DFT results

Q: What does HSE03 give for stannite Cu2ZnGeS4?
A: The volume is 19 Å³/atom.

Q: What does GGA-PBEsol give for RbH (R3m)?
A: The lowest optical phonon at the zone centre (negative if imaginary) is 46.73 cm⁻¹, the mean electronic relative permittivity is 2.970, the long-wavelength refractive index (mean over directions) is 1.723 and the birefringence (extraordinary less ordinary index) is 0.022.

Q: What does MACE-MPA-0 (machine-learned potential) give for RuPt (P4/mmm) (on the lattice of CoPt)?
A: The lowest optical phonon at the zone centre (negative if imaginary) is 194.3 cm⁻¹.

Q: What does r2SCAN meta-GGA give for LiTiIrSn (F-43m)?
A: The volume is 15 Å³/atom.

Task: estimate the GGA-PBEsol result for BeCu2I4 (I-42m).
Answer: lowest optical phonon at the zone centre (negative if imaginary) 52.56 cm⁻¹, mean electronic relative permittivity 5.495, long-wavelength refractive index (mean over directions) 2.344 and birefringence (extraordinary less ordinary index) -0.007

Q: What does PET-MAD-S 1.6 (machine-learned potential) give for Pb3ZnSeTe3 (Amm2)?
A: The volume is 34 Å³/atom.

Task: estimate the HSE06+D3(BJ) result for GaS (R3m) (under biaxial strain of +3% in the (0001) plane).
Answer: calculated smallest direct gap 1.979 eV
Experiment gives unstrained GaS (P63/mmc) a smallest direct gap of 2.8 eV (298 K, approximate one-photon absorption edge).

Q: What does HSE12s give for YAg2GaS4 (I-4) (keeping the ScAg2GaS4 lattice)?
A: The lowest optical phonon at the zone centre (negative if imaginary) is 24.86 cm⁻¹.

Q: What does MS0 give for InAl4P5 (R3m)?
A: The energy of formation is -0.7 eV/atom.

Q: What does rVV10 give for AlS (P63/mmc)?
A: The lowest optical phonon at the zone centre (negative if imaginary) is 27.24 cm⁻¹.

Q: What does DD-RSH-CAM give for In4S2Te3Se (P1) ((010)-plane biaxial strain: +2%, cell clamped out of plane)?
A: The calculated band gap is 2.2 eV.

Q: What does HSE06 hybrid DFT give for Sr2Ca2SbBiO (I4mm) (+2% uniaxial strain along [001])?
A: The calculated smallest direct gap is 1.539 eV.

Q: What does r2SCAN meta-GGA give for Hf2ZrNi (P4/mmm)?
A: The volume is 19 Å³/atom.

Task: estimate the DFT-LDA result for MgTe (F-43m) (uniaxially strained by -2.4% along [001]).
Answer: energy relative to the unstrained cell 1.133 meV/atom and uniaxial stress, positive in tension -0.444 GPa

Q: What does PET-OMAD-S (machine-learned potential) give for NaBeP (P-6m2)?
A: The lowest optical phonon at the zone centre (negative if imaginary) is 152.9 cm⁻¹.

Task: estimate the GGA-PBEsol result for perovskite KZnF3.
Answer: energy of formation -2.6 eV/atom

Q: What does BLYP give for PoAlGaTe4 (I-4)?
A: The mean electronic relative permittivity is 11.44 and the long-wavelength refractive index (mean over directions) is 3.383.

Task: estimate the GLLB-SC result for BeCd2Se3 (P3m1).
Answer: mean electron mass 0.14 m_e

Q: What does MS-B86bl give for Ta2ZrSi6 (C222)?
A: The volume is 15 Å³/atom.

Task: estimate the PET-OMat-S (machine-learned potential) result for Ti4Bi2Sb5As (Amm2) (+1.2% biaxial strain in the (010) plane).
Answer: energy relative to the unstrained cell 3.915 meV/atom and mean in-plane stress, positive in tension 2.172 GPa

Q: What does PET-MAD-S 1.6 (machine-learned potential) give for InAl2AsPSb (C2)?
A: The energy of formation is -0.4 eV/atom.

Q: What does HSE06 hybrid DFT give for NiGe (P4/nmm) (keeping the NiSi lattice)?
A: The lowest optical phonon at the zone centre (negative if imaginary) is 159.2 cm⁻¹.

Q: What does SevenNet-0 (machine-learned potential) give for Rb2Cd2F4BrCl (I4mm)?
A: The volume is 25 Å³/atom.

Task: estimate the r2SCAN+D3(BJ) result for As2Te5 (C2/m).
Answer: volume 32 Å³/atom